Computed values

DD-r2SCAN predicts that a C interstitial (Cᵢ) in alpha-quartz SiO₂ (net magnetization 0 μB (q = 0), 1 μB (q = -1)) (remark: one vibration describes it poorly; such values missed their lab check) has a mean number of phonons emitted (Huang–Rhys factor) on relaxing in charge state 0 from the charge -1 geometry of 90, an effective phonon energy at charge 0, 0/-1 configuration coordinate of 24 meV, a mean number of phonons emitted (Huang–Rhys factor) on relaxing in charge state -1 from the charge 0 geometry of 41, an effective phonon energy at charge -1, 0/-1 configuration coordinate of 36 meV, an emission bandwidth at 0 K for electron capture by a center of charge 0 of 0.54 eV and a luminescence band width at 0 K for capture of a hole by the defect with charge -1 of 0.63 eV.
r²SCAN gives interstitial H next to interstitial H in monoclinic HfO2 in P21/c (net spin 0 μB at charge 0 and 1 μB at charge -1) (remark: one charge is never the lowest (negative U); one vibration describes it poorly; one charge would lose its carrier to a band; from an extrapolated curve; such values missed their lab check) a mean number of phonons emitted (Huang–Rhys factor) on relaxing in charge state -1 from the charge 0 geometry of 16.
r²SCAN gives Ge on N's site in beta-Si3N4 in P63/m (on the N site with 3 Si neighbours at a mean 1.73 Å, net spin 0 μB at charge +3 and 1 μB at charge +2, in a metastable form at charge +3) (remark: one charge is never the lowest (negative U); one vibration describes it poorly; one charge would lose its carrier to a band; from an extrapolated curve; such values missed their lab check) a mean number of phonons emitted (Huang–Rhys factor) on relaxing in charge state +3 from the charge +2 geometry of 22.
HISS gives a S-for-O substitution (S_O) in α-Al₂O₃ (net magnetization 0 μB (q = +2), 1 μB (q = +1)) (remark: one charge is never the lowest (negative U); a lower electronic state was found; one vibration describes it poorly; such values missed their lab check) a mean number of phonons emitted (Huang–Rhys factor) on relaxing in charge state +2 from the charge +1 geometry of 34, an effective phonon energy at charge +2, +2/+1 configuration coordinate of 81 meV, a mean number of phonons emitted (Huang–Rhys factor) on relaxing in charge state +1 from the charge +2 geometry of 87, an effective phonon energy at charge +1, +2/+1 configuration coordinate of 40 meV and an emission bandwidth at 0 K for electron capture by a center of charge +2 of 0.97 eV.
DD-r2SCAN predicts that S on O's site in monoclinic ZrO2 in P21/c (on the O site with 3 Zr neighbours at a mean 2.09 Å, net spin 0 μB at charge +6 and 1 μB at charge +5, in a metastable form at charge +6) (remark: it has rearranged away from the named sites; one charge is never the lowest (negative U); an unsure charge correction; one vibration describes it poorly; such values missed their lab check) has a mean number of phonons emitted (Huang–Rhys factor) on relaxing in charge state +6 from the charge +5 geometry of 79, an effective phonon energy at charge +6, +6/+5 configuration coordinate of 38 meV, a mean number of phonons emitted (Huang–Rhys factor) on relaxing in charge state +5 from the charge +6 geometry of 55 and an effective phonon energy at charge +5, +6/+5 configuration coordinate of 41 meV.